r2SCAN meta-GGA run on cubic RuSi (space group No. 221), sheared along [001] on (110), cell otherwise free to relax (remark: past the first instability in r2SCAN) finished: true shear stress (at 35% shear strain) = 16.7 GPa
RPBE run on cubic Ru (space group No. 225), sheared along [110] on (001), cell otherwise free to relax (remark: past the first instability in r2SCAN) finished: true shear stress (at 7% shear strain) = 15.7 GPa, true shear stress (at 10.5% shear strain) = 22.2 GPa, true shear stress (at 14% shear strain) = 27.4 GPa, true shear stress (at 17.5% shear strain) = 31.1 GPa, true shear stress (at 21% shear strain) = 32.8 GPa, true shear stress (at 24.5% shear strain) = 32.0 GPa
RPBE run on GaAs (space group No. 216), ordered alloy with Mn substituting for 1 of 8 Ga atoms, cell formula Ga7MnAs8, SG F-43m, charge 0, shear plane (111), shear direction [11-2], other σij = 0 finished: true shear stress (at 1.4% shear strain) = 0.34 GPa, true shear stress (at 3.5% shear strain) = 0.82 GPa, true shear stress (at 7% shear strain) = 1.56 GPa, true shear stress (at 10.5% shear strain) = 2.24 GPa, true shear stress (at 14% shear strain) = 2.85 GPa, true shear stress (at 17.5% shear strain) = 3.38 GPa
DFT (PBEsol) run on InP (space group No. 216), ordered alloy with N substituting for 1 of 8 P atoms, cell formula In8P7N, SG F-43m, charge 0, shear plane (111), shear direction [11-2], other σij = 0 finished: true shear stress (at 21% shear strain) = 3.24 GPa, true shear stress (at 24.5% shear strain) = 3.44 GPa, true shear stress (at 26.2% shear strain) = 3.49 GPa, true shear stress (at 27.3% shear strain) = 3.51 GPa, true shear stress (at 28% shear strain) = 3.51 GPa, true shear stress (at 28.4% shear strain) = 3.47 GPa
r2SCAN meta-GGA run on cubic Pd (space group No. 225), sheared along [-1-12] on (111), cell otherwise free to relax (remark: a lower, probably false magnetic state was set aside; past the first instability in r2SCAN) finished: true shear stress (at 10.5% shear strain) = 3.50 GPa, true shear stress (at 14% shear strain) = 4.69 GPa, true shear stress (at 17.5% shear strain) = 5.59 GPa, true shear stress (at 21% shear strain) = 6.10 GPa, true shear stress (at 21.9% shear strain) = 6.20 GPa, true shear stress (at 22.8% shear strain) = 6.28 GPa